TiMnSe4 (P2/m) by vdW-DF -> computed band gap 0.00 eV
UCuGe (P-6m2) by HSE -> computed band gap 0.00 eV
As2 S1 Se2 (R-3m) by N12-SX -> computed band gap 0.91 eV [experiment: As2 S1 Se2 (amorphous): optical gap = 1.62 eV (298 K, photon energy where absorption coefficient is about 8 cm-1, optical transmission)]
B2 C1 Ni2 Sc1 (I4/mmm) by GGA-PBEsol -> computed band gap 0.00 eV [experiment: band gap = 0 eV (a metal, no gap)]